Computed values

LAK with a full core hole on r2SCAN geometries run on melt-quenched amorphous InGaZnO4 (quench rate 3 K/ps), O atom (neighbours Ga at 1.83 Å (which has 4 O), Zn at 2.11 Å (5 O), In at 2.24 Å (6 O), In at 2.33 Å (6 O)), defect-free, quenched sample 6, 1 eV broadening, energy scale calibrated to ZnO's measured peak (remark: such values missed their lab check; a learned potential made the glass) finished: O K-edge XANES onset energy at σ = 0.25 Mb = 532.37 eV, O K-edge XAS centroid (528–548 eV) = 538.15 eV, 1st peak energy in O K-XANES (of 3 peaks) = 534.6 eV, O K-edge absorption peak energy (2nd of 3 peaks) = 537.5 eV, O K-edge XANES peak position (peak 3 of 3) = 545.4 eV
LAK with a full core hole on r2SCAN geometries run on a-Ga-Zn-O (cation ratio Ga:Zn = 2:1), mean spectrum of 8 random O atoms, defect-free, quenched sample 1, 1 eV broadening, energy scale calibrated to ZnO's measured peak (remark: such values missed their lab check; a learned potential made the glass) finished: O K-edge XANES onset energy at σ = 0.25 Mb = 532.73 eV, O K-edge XAS centroid (528–548 eV) = 538.75 eV, energy of the sole O K-edge XANES peak = 534.9 eV